At the DFT (PBEsol) level, monoclinic Cu$_{2}$Te$_{2}$S in C2/m (on the lattice of Ag2Te2S) (remark: doubtful: a control may not isolate what it is meant to, or may not be quite as described) shows an electronic density of states near the Fermi level (within about 0.2 eV) of 0.530 states/eV per atom. At the hybrid DFT (HSE06) level, BaLa2Fe in R3m shows an electronic density of states near the Fermi level (within about 0.2 eV) of 0.791 states/eV per atom and a Fermi velocity averaged over the Fermi surface of 2.817 10⁵ m/s. According to DFT (r2SCAN), tetragonal Ti$_{2}$FeIr$_{2}$CuGa$_{2}$ in P$\bar{4}$m2 has an electronic density of states near the Fermi level (within about 0.2 eV) of 0.372 states/eV per atom. At the HSE03 level, VNi2Zn in P4/mmm (on the lattice of VRu2Zn) shows an electronic density of states near the Fermi level (within about 0.2 eV) of 0.371 states/eV per atom, a spin polarisation near the Fermi level of 49.98 % and a highest spin moment of any atom of 1.751 μ_B. At the AM05 level, Sc2NiSb in Amm2 shows an electronic density of states near the Fermi level (within about 0.2 eV) of 0.681 states/eV per atom and a Fermi velocity averaged over the Fermi surface of 2.711 10⁵ m/s. According to r2SCAN-L, tetragonal TaRuNiCu in I$\bar{4}$m2 has an electronic density of states near the Fermi level (within about 0.2 eV) of 0.572 states/eV per atom and a Fermi velocity averaged over the Fermi surface of 4.088 10⁵ m/s. At the DFT (PBEsol) level, YRh2Sn in I4/mmm (+4.5% shear strain between [110] and [001]) shows an electronic density of states near the Fermi level (within about 0.2 eV) of 0.382 states/eV per atom, a Fermi velocity averaged over the Fermi surface of 5.476 10⁵ m/s, an E$_{strained}$ − E$_{unstrained}$ of 7.908 meV/atom and a shear stress component of 3.159 GPa. At the PBEsol+D3 level, tetragonal SrCd$_{2}$Ge$_{2}$ in I4/mmm shows an electronic density of states near the Fermi level (within about 0.2 eV) of 0.410 states/eV per atom.